crystal & system & functional & remark & result \\
\hline
clean ($\bar{1}$11)-oriented monoclinic ZrO$_2$ surface & C atom (bonded to 3 H and C; one of 2 alike) of intact adsorbed iPrOH, coverage 0.75 per nm² & HSE06 ΔSCF on r²SCAN+rVV10 geometries & not checked against measurements & C 1s chemical shift with respect to C bonded to 3 H and C in isopropyl alcohol vapor, averaged over 2 atoms -0.36 eV \\
hydroxylated anatase TiO2(001), with 4.7 terminal OH per nm² & C atom (in C7H18NSi, which has no bond to the surface; bonded to 3 H and Si; C-Si 1.85 Å; one of 2 alike) of reacted trimethyl(pyrrolidino)silane (turned into C7H18NSi (with H from the slab, with no bond to the surface)), coverage 0.78 per nm² & r²SCAN ΔSCF on r²SCAN+rVV10 geometries & not checked against measurements; the real surface's full reconstruction is left out; other products may be lower & core-level C 1s binding-energy shift (relative to C bonded to 3 H and Si in gaseous SiMe3(NC4H8)) 0.78 eV; initial-state part of the C 1s shift (relative to C bonded to 3 H and Si in gaseous SiMe3(NC4H8)) 1.69 eV; final-state (screening) part of the C 1s shift (relative to C bonded to 3 H and Si in gaseous SiMe3(NC4H8)) -0.91 eV \\